Computed values

Crystal, System, Theory, Remark, Enthalpy change of the reaction at 298 K [eV]
reaction Ni(Me-amd)2(g) + 4 (CH3)2NNH2(g) → Ni(s) + 2 C2H2(g) + 12 HCN(g) + 17 H2(g), "Me-amd: N,N'-dimethylacetamidinate", ωB97M(2) with measured sublimation enthalpies, the same calculation in ωB97M-V missed its lab check, 17.78
reaction Ir(hfac)(CO)2(g) + 1/2 N2H4(g) → Ir(s) + 2 CF3CHO(g) + HCN(g) + 2 CO(g), hfac: hexafluoroacetylacetonate, ωB97M-V with measured sublimation enthalpies, this method missed its lab check, 2.04
the reaction Ti(C6H6)2(g) + 2 SiHCl3(g) + 4 H2(g) → TiSi2(s) + 4/3 C6H6(g) + 2 C2H4(g) + 6 HCl(g), -, ωB97M-V with measured sublimation enthalpies and rev-vdW-DF2's formation energy of the solid, this method missed its lab check, 2.56
reaction 2 Al(C2H5)3(g) + 1/3 Ru3(CO)12(g) → RuAl2(s) + 6 C2H4(g) + 4 CO(g) + 3 H2(g), -, ωB97M-V with measured sublimation enthalpies and rev-vdW-DF2's formation energy of the solid, this method missed its lab check, 4.44
the reaction 5 Mo(C6H6)2(g) + Si3H8(g) → Mo5Si3(s) + 10 C6H6(g) + 4 H2(g), -, CCSD(T) with measured sublimation enthalpies and rev-vdW-DF2's formation energy of the solid, -, -12.37
Ti5Si3 deposition via 5 TiF4(g) + 13 SiH3CH3(g) → Ti5Si3(s) + 10 SiH2F2(g) + 3 H2(g) + 13 CH4(g), -, ωB97M-V with measured sublimation enthalpies and rev-vdW-DF2's formation energy of the solid, this method missed its lab check, -10.19
reaction 2 Co(iPr-amd)2(g) + SiH2I2(g) → Co2Si(s) + 2 HiPr-amd(g) + 2 CH3CH(CH3)NCCH2(g) + 2 CH3CN(g) + C2H4(g) + 2 H2(g) + 2 HI(g), "HiPr-amd: N,N'-diisopropylacetamidine, iPr-amd: N,N'-diisopropylacetamidinate", ωB97M(2) with measured sublimation enthalpies and rev-vdW-DF2's formation energy of the solid, the same calculation in ωB97M-V missed its lab check, 5.00
reaction Pt(CH3)2(cod)(g) + 20 N2O(g) → Pt(s) + 10 CO2(g) + 9 H2(g) + 20 N2(g), "cod: 1,5-cyclooctadiene", ωB97M-V with measured sublimation enthalpies, this method missed its lab check, -59.85
reaction Rh(acac)(CO)2(g) + 1/2 CH3OH(g) → Rh(s) + Hacac(g) + 1/2 HCHO(g) + 2 CO(g), "Hacac: acetylacetone (enol), acac: acetylacetonate", CCSD(T) with measured sublimation enthalpies, -, 0.89
reaction Cu(P(CH3)3)(acac)(g) + 2.806 Al(CH3)3(g) → CuAl2(s) + 0.8056 Al(acac)(CH3)2(g) + P(CH3)3(g) + 0.4861 CH2CCHCCH(g) + 7/18 CO(g) + 119/24 CH4(g), acac: acetylacetonate, ωB97M-V with measured sublimation enthalpies and rev-vdW-DF2's formation energy of the solid, this method missed its lab check, -2.11
net deposition reaction WCl5 (g) + 5⁄4 CH3OH (g) -> W (s) + 5⁄4 CO (g) + 5 HCl (g), -, CCSD(T) with measured sublimation enthalpies, -, 1.05